{"formula": "Mg₂LaZn₂", "case": "thin (100)-oriented layer, film thickness ~9 Å, plane indexed on the ordered lattice", "xc": "HSE06", "work function [eV]": 3.29}
{"formula": "(100) PbTe₃ surface", "sg": "P4/nmm, tetragonal", "case": "11.2 Å thick film", "xc": "HSE06", "work function [eV]": 4.43}
{"formula": "(112̄0) Zr₂ZnN surface", "sg": "R3̄m, rhombohedral", "case": "8.1 Å thick film", "xc": "r2SCAN", "work function [eV]": 3.15}
{"formula": "(311) L12 TiIr₃ surface", "case": "5.8 Å thick film", "xc": "HSE06", "work function [eV]": 4.44}
{"formula": "HfNb₂Ge", "case": "thin (001)-oriented layer, approximately 8 Å thick, indexed in the ordered unit cell, with Ta on the outermost Nb sites", "xc": "PBEsol", "work function [eV]": 4.38}
{"formula": "(110) Ba₂CaRuO₆ surface", "sg": "Fm3̄m, cubic", "case": "11.7 Å thick film", "xc": "r2SCAN", "remark": "not the ground state", "work function [eV]": 4.32}
{"formula": "LaPd2SbP", "sg": "P4/nmm", "case": "(100) surface, 6.7 Å film", "xc": "HSE06", "work function [eV]": 4.08}
{"formula": "ZrAu2", "case": "(100) film, about 7 Å thick, with Cu for the outermost Au", "xc": "BLYP", "remark": "doubtful", "work function [eV]": 3.02}
{"formula": "TaMo₄S₁₀", "sg": "Cm, monoclinic", "case": "2D sheet, 2-layer slab", "xc": "r²SCAN+D3(BJ)", "work function [eV]": 5.97}
{"formula": "(101̄0) TaAu₅ surface", "sg": "P6̄2m, hexagonal", "case": "8.5 Å thick film", "xc": "PBEsol", "work function [eV]": 5.31}
{"formula": "Pt5PdCu4", "sg": "P4/mmm", "case": "(110) surface, 5.8 Å film", "xc": "r2SCAN", "work function [eV]": 5.31}
{"formula": "(100) CaNiGe surface", "sg": "P4/nmm, tetragonal", "case": "6.2 Å thick film", "xc": "r2SCAN", "work function [eV]": 3.15}
{"formula": "(100) PtCu₃ surface", "sg": "I4/mmm, tetragonal", "case": "7.4 Å thick film", "xc": "GAM", "work function [eV]": 4.59}
{"formula": "(101̄1) Ta₆Nb surface", "sg": "R3̄, rhombohedral", "case": "8.2 Å thick film", "xc": "HSE12s", "work function [eV]": 3.96}
{"formula": "(110) PtCu₄ surface", "sg": "I4/mmm, tetragonal", "case": "3.9 Å thick film", "xc": "PBEsol", "work function [eV]": 5.18}
{"formula": "Ni2Si", "case": "(100) film, about 8 Å thick", "xc": "LDA", "work function [eV]": 5.05}
{"formula": "(110) CuZnBi surface", "sg": "F4̄3m, cubic", "case": "6.6 Å thick film", "xc": "HISS", "remark": "doubtful", "work function [eV]": 4.52}
{"formula": "SrPt₂CuSi₂", "case": "thin (101̄0)-oriented layer, approximately 11 Å thick, indexed in the ordered unit cell, with Pd on the outermost Pt sites", "xc": "LDA", "work function [eV]": 4.40}
{"formula": "(110) VRh₄Pt₄ surface", "sg": "I4/mmm, tetragonal", "case": "11.5 Å thick film", "xc": "HISS", "work function [eV]": 5.18}
{"formula": "RhPt2Al3", "sg": "P4/mmm", "case": "(110) surface, 10.3 Å film", "xc": "PBEsol", "work function [eV]": 4.92}
{"formula": "CaRu2C2", "sg": "I4/mmm", "case": "(100) surface, 3.8 Å film", "xc": "HISS+SOC", "remark": "doubtful", "work function [eV]": 4.20}
{"formula": "Hf₃TaSe₈", "case": "Ta_Hf (q = 0) defect (site 2 of 2) in a sheet, 36-site supercell", "xc": "r²SCAN+D3(BJ)", "work function [eV]": 5.11}
{"formula": "Au₆Cu₅In", "case": "thin (001)-oriented layer, around 13 Å thick, {110} surface in the parent cubic setting, substitutional Ag on the outermost Au sites", "xc": "N12", "work function [eV]": 4.31}
{"formula": "Y₅RuAg₄", "case": "thin (101)-oriented layer, approximately 10 Å thick, indexed in the ordered unit cell, with Cu on the outermost Ag sites", "xc": "PBEsol", "work function [eV]": 3.50}